Calculated properties

1. amorphous In-Ga-Zn oxide (In:Ga:Zn = 5:1:6), In atom (bonded to 6 O; to 5 O without the defect; 3.89 Å from the defect) at interstitial H (charge +1; as a hydroxyl; nearest metals Zn at 2.5 Å, In at 2.6 Å, In at 2.7 Å, In at 3.1 Å and Ga at 3.2 Å): DFT (r2SCAN) (remark: such values missed their lab check, which had only other elements; a learned potential made the glass) ¹¹⁵In NMR quadrupolar coupling parameter C_Q 259 MHz, η (EFG) 0.52
2. one added water molecule (whole or as two hydroxyls) in amorphous In-Ga oxide (In:Ga = 3:1), charge 0, as two hydroxyls, with O bonded to In at 2.15 Å, In at 2.24 Å, In at 2.39 Å, and O bonded to In at 2.24 Å, In at 2.27 Å: DFT (r2SCAN) (remark: a learned potential made the glass) highest harmonic vibrational frequency of the defect atoms (host fixed) 3696 cm-1, average partial charge of that oxygen from Bader analysis -1.29 e
3. bare, unpassivated (0001) surface of the α polymorph of Al₂O₃, Si atom (bonded to 3 Cl and Si; one of 2 alike) of intact adsorbed Si2Cl6, adsorption density 0.73 nm⁻²: HSE06 ΔSCF on r2SCAN+rVV10 geometries (remark: its lab check passed, but had no case like this; at best metastable, as a reacted form is lower) EB(Si 2p3/2) (adsorbate-free surface E_vac = 0, calibrated to one experimental line) 109.33 eV
4. gaseous In(EtCp)Me, name: (ethylcyclopentadienyl)(methyl)indium: ωB97M-V//ωB97X-D3(BJ) weight of C-centered 2p orbitals in the vertical-ionization hole orbital 40 %, weight of In-centered 5s orbitals in the vertical-ionization hole orbital 29 %, weight of In-centered 5p orbitals in the vertical-ionization hole orbital 22 %, r_rms (ionized orbital, vertical ionization) 2.3 Å
5. dissociation of adsorbed AlH₃I into adsorbed AlH₂I and H on Cu(111): optB88-vdW//rev-vdW-DF2 (remark: this method puts whole depositions too far uphill; a bond is so stretched that an adsorbate may be little more than its pieces) reaction energy at infinite separation of the adsorbed species -0.24 eV
6. Si(111) with one H on each top Si atom, etch step (*Si)3SiCl + Cl2(g) → (*Si)2SiCl2 + *SiCl (Cl2 breaking the Si-Si back bond), simulation cell with a 1.15 nm² cross-section parallel to the surface: RPBE//r2SCAN+rVV10 (remark: not checked against measurements) adsorption energy of the reactant in the initial state, negative when bound 0.16 eV
7. dried a-SiO₂ with strained, exposed Si atoms and 1.4 free OH groups per nm², C atom (bonded to 3 C and Ru; one of 3 alike) of intact adsorbed (2,4-dimethylpentadienyl)(ethylcyclopentadienyl)ruthenium, adsorption density 0.69 nm⁻²: HSE06 ΔSCF on r2SCAN+rVV10 geometries (remark: not checked against measurements; one small patch, and a learned potential made the glass; the surface is metastable, as it has a lower form) core-level C 1s binding-energy shift (relative to C bonded to 3 C and Ru in gaseous Ru(EtCp)(dmpd), 1.42, 1.43, 1.50 and 2.23 Å from its heavy neighbours) 1.86 eV
8. InGaZnO₄ (IGZO) in P2/m, point defect V_Zn, ordered-cation model, N↑ − N↓ equivalent to 1 μB at q = +1 and 0 μB at q = 0: r2SCAN + one-dimensional multiphonon theory with HSE06 coupling (remark: one charge is never the lowest (negative U); from an extrapolated curve; such values missed their lab check badly, and real capture can be far faster) hole trapping cross-section at room temperature, direct multiphonon mechanism, trap charge 0 before capture 2e-15 cm²
9. otherwise H-covered Si(001)-2×1, with its top three layers of Ge, reaction Cl* + H* → HCl(g) (recombinative desorption; both atoms leave one Ge atom) with both atoms from the first of two neighbouring top atoms that aren't dimerised (GeH-Cl and GeH-H), 2.36 nm² cell: transition-state theory on RPBE//r2SCAN+rVV10 (remark: r2SCAN+rVV10 missed its lab check on barriers) log10 of the rate constant in s⁻¹ at 400 °C 2.9, log10 of the rate constant in s⁻¹ at 600 °C 5.4, log10 of the rate constant in s⁻¹ at 800 °C 7.0, log10 of the rate constant in s⁻¹ at 1000 °C 8.1
10. wurtzite-structure GaN containing 16.7 at.% zinc and 8.33 at.% niobium relative to total cations, σ = 0, single SQS configuration, Ga₃₆Zn₈Nb₄N₄₈: r2SCAN+rVV10 (remark: not checked against measurements) lattice constant a 3.214 Å, unit-cell parameter c 5.202 Å
11. isolated system of one neutral krypton atom and one neutral tellurium atom, lowest-energy electronic state found: scalar-relativistic r2SCAN highest occupied molecular orbital (HOMO) energy at r = 0.3 Å -4.45 eV, highest occupied molecular orbital (HOMO) energy at r = 0.35 Å -3.31 eV, highest occupied molecular orbital (HOMO) energy at r = 0.4 Å -3.05 eV, highest occupied molecular orbital (HOMO) energy at r = 0.45 Å -3.44 eV, highest occupied molecular orbital (HOMO) energy at r = 0.5 Å -3.54 eV, highest occupied molecular orbital (HOMO) energy at r = 0.6 Å -4.31 eV
12. C2H4 adsorbed on bare monoclinic ZrO2(-111), coverage 0.75 per nm², intact: r2SCAN+rVV10 surface distortion energy 0.06 eV, deformation energy of the adsorbate 0.01 eV, adsorbate-surface interaction energy E_int at the adsorbed geometry -0.69 eV, dispersion component of the adsorption energy from the nonlocal correlation functional -0.21 eV, ΔZPVE upon adsorption 0.06 eV, maximum adsorbate vibrational wavenumber (harmonic approximation) 3222 cm-1
13. dissociation of adsorbed Al(CH₃CH(CH₃)O)Cl into adsorbed Al(CH₃CH(CH₃)O) and adsorbed Cl on the Al-terminated Al₃Ti(110) surface: r2SCAN+rVV10//rev-vdW-DF2 (remark: this method puts whole depositions too far uphill) reaction energy at infinite separation of the adsorbed species 0.97 eV
14. O₃/anatase-TiO₂(101), clean surface, non-dissociative adsorption, θ = 0.86 nm⁻²: r2SCAN+rVV10 adsorption energy, defined as E(adsorbate/surface) − E(surface) − E(free adsorbate) -0.60 eV
15. F-doped ZnO (P63mc, 6.25% of O sites substituted, 2.6×10²¹ cm⁻³), without spin-orbit coupling, periodic arrangement of neutral dopant atoms, undoped bulk r2SCAN cell dimensions: DFT (r2SCAN) (remark: the same calculation in HSE06 missed its lab check) Fermi energy EF above the valence-band maximum (VBM) 2.781 eV, doping-induced increase in optical bandgap 1.778 eV, optical m* for n-type carriers 0.594 m_0, bare plasma energy 2.48 eV
16. Li adatom on monolayer 1H-MoS₂ (free-standing, one S vacancy in the upper face) under 4% biaxial tension: r2SCAN+rVV10 (remark: not checked against measurements; assumes that the spin changes freely) ΔE‡ for downward passage through the sheet, relative to the landing site on the upper face 3.38 eV, permeation barrier through the sheet from the lower side, relative to the adsorption site where the atom lands 3.48 eV